Simulation summary

When AuIn2 (Fm-3m) (+1% biaxial strain in the (111) plane) is calculated with RPBE, the DOS within ~0.2 eV of E$_{F}$ is 0.368 states/eV per atom, the mean Fermi speed is 11.50 10⁵ m/s and the average in-plane stress (σ$_{xx}$ + σ$_{yy}$)/2 (tensile > 0) is 0.729 GPa.